crystal; symmetry; functional; hole Fröhlich coupling constant α; binding energy of the large hole polaron [meV]; hole large-polaron effective mass [m₀]; mean longitudinal optical phonon energy ħω_LO [meV]; clamped-ion dielectric constant ε_∞ for polaron modeling; zero-frequency permittivity ε(0) used in polaron modelling
tetragonal Cu2BeO2; #142; DFT-r2SCAN; 1.23; 108.2; 4.948; 86; 4.74; 6.1